## HfTiO4 in C2/m, No. 12, ε_biax = +1.6% in the (001) plane
GGA-PBEsol results
remark: doubtful
harmonic average of the effective mass of holes over crystal directions: 1.944 m_0
ΔE vs. the undeformed cell: 5.541 meV per atom

## GaAs in F-43m, No. 216, cell parameters taken from GaP
WC results
harmonic average of the effective mass of holes over crystal directions: 0.139 m_0
lab value: unstrained GaAs (F-43m): hole mass 0.51 m_e (300 K)

## Y5GaN6 in P-6m2, No. 187
r2SCAN meta-GGA results
harmonic average of the effective mass of holes over crystal directions: 0.352 m_0

## Ca2PBr in P-6m2, No. 187
DFT-LDA results
remark: doubtful
harmonic average of the effective mass of holes over crystal directions: 0.830 m_0

## WSSe, sheet
vdW-DF-C09 results
harmonic average of the effective mass of holes over crystal directions: 0.475 m_0

## GaAl3N4 in P-4m2, -1.2% biaxial strain in the (110) plane
GGA-PBEsol results
remark: doubtful
harmonic average of the effective mass of holes over crystal directions: 0.680 m_0

## WMo3O12 in Pm, No. 6, ε_biax = -1.5% in the (001) plane
rev-vdW-DF2 results
harmonic average of the effective mass of holes over crystal directions: 1.772 m_0
ΔE vs. the undeformed cell: 5.142 meV per atom
mean in-plane stress σ∥ (positive = tensile): -4.315 GPa

## RbCl in Fm-3m, on the lattice of KCl
DFT-LDA results
harmonic average of the effective mass of holes over crystal directions: 1.109 m_0